compound  case  functional  remark  log₁₀ of the uptake-rate ratio of TiN(100) to Si₃N₄ at 150 °C  log₁₀ of the uptake-rate ratio of TiN(100) to Si₃N₄ at 250 °C  log₁₀ of the uptake-rate ratio of TiN(100) to Si₃N₄ at 350 °C
bare TiN(100) substrate compared with an amorphous Si₃N₄ substrate exposing 4.3 NH₂ and 4.3 NH sites per nm²  initial uptake of tricarbonyl(2,3-dimethylbutadiene)ruthenium after the inhibitor acetic acid (100 Pa; a full layer wherever it stays), precursor at 10 Pa  transition-state theory on rev-vdW-DF2//r²SCAN+rVV10 (no better than guessing on published processes)  this method missed its lab check on sticking probabilities; first steps on ideal surfaces, not a film's selectivity; one patch of a glass that a learned potential made; the slab has a lower form; this approach missed its lab check on selectivity; uptake on Si3N4 may be too low; uptake on TiN(100) may be too low  -24.3  -19.5  -15.3